Calculated properties

According to scalar-relativistic CCSD(T), a single gas-phase pair of neutral O and Ge atoms (lowest electronic state found, relative to the separate atoms) (remark: not checked against measurements) has an interaction energy (0.15 Å apart) of 8666.2 eV, an interaction energy (0.2 Å apart) of 4934.6 eV, an interaction energy (0.25 Å apart) of 3122.7 eV, an interaction energy (0.3 Å apart) of 2115.2 eV, an interaction energy (0.35 Å apart) of 1431.9 eV and an interaction energy (0.4 Å apart) of 988.6 eV.
According to scalar-relativistic LDA, an isolated pair of neutral Kr and Sb atoms (lowest electronic state found, relative to the separate atoms) (remark: not checked against measurements) has an interaction energy (0.3 Å apart) of 10797.3 eV, an interaction energy (0.35 Å apart) of 7370.0 eV, an interaction energy (0.4 Å apart) of 5157.1 eV, an interaction energy (0.45 Å apart) of 3641.1 eV, an interaction energy (0.5 Å apart) of 2655.4 eV and an interaction energy (0.6 Å apart) of 1524.8 eV.